Simulation summary

We ran DD-PBE0 on HSE06 geometries on the vacancy-vacancy pair (V_Si–V_Si) in silicon (Si) (charge +1, spin 1/2, about C2h symmetry, nucleus: Si with 3 Si at 2.36 to 2.44 Å, 3.7 Å from the atom with the most spin, mean of 4 alike) (remark: the ground state is unsure; not the lowest state that a search found) and found that its N↑ − N↓ in the atom's Voronoi cell is 0.014 electrons.

When a vacancy of Si in Si2N2O [Cmc21] (charge -3, spin 1/2, about C1 symmetry, nucleus: Si with 3 N at 1.63 to 1.77 Å and 1 O at 1.65 Å, 3.01 Å from the atom with the most spin) is calculated with PBEsol on HSE06 geometries, the N↑ − N↓ in the atom's Voronoi cell is 0.001 electrons.